| crystal | symmetry | case | method | result |
|---|---|---|---|---|
| MgIn₂S₄ | P6₃mc | +0.5% uniaxial strain along [1-100] | SevenNet-l3i5+D3(BJ) (machine-learned potential) | energy relative to the unstrained structure 0.081 meV/atom; longitudinal stress in uniaxial tension (+) or compression (−) 0.230 GPa |
| HfPt2Se4Te2 | Cm | -1% biaxial strain in the (001) plane | r²SCAN+D3(BJ) | longest Te–neighbour distance in the first coordination sphere 2.909 Å; relative change in the (001) interplanar spacing 1.180 % |